* gas-phase silylation Rh(C2H4)2(acac) + Si2H6 → Rh(C2H4)2(SiH3) + SiH3OC(CH3)(CHC(CH3)(O)), acac: acetylacetonate: ωB97X-D3(BJ) change in entropy from reactants to products at 298 K and 1 bar 36.9 J/(mol K), zero-point energy difference (products minus reactants) -0.2 kJ/mol
* metathesis reaction MoI4 + Si2H6 → MoHI3 + SiH3SiH2I in the gas phase: ωB97X-D3(BJ) change in entropy from reactants to products at 298 K and 1 bar 39.2 J/(mol K), zero-point energy difference (products minus reactants) -1.2 kJ/mol
* the gas-phase ligand exchange MoO2Br2 + SiH2Cl2 → MoH(O)2Br + SiHBrCl2: ωB97X-D3(BJ) change in entropy from reactants to products at 298 K and 1 bar 14.9 J/(mol K), zero-point energy difference (products minus reactants) -2.3 kJ/mol
* metathesis reaction MoOCl4 + BH3 → MoH(O)Cl3 + BH2Cl in the gas phase: ωB97X-D3(BJ) change in entropy from reactants to products at 298 K and 1 bar 31.7 J/(mol K), zero-point energy difference (products minus reactants) 4.4 kJ/mol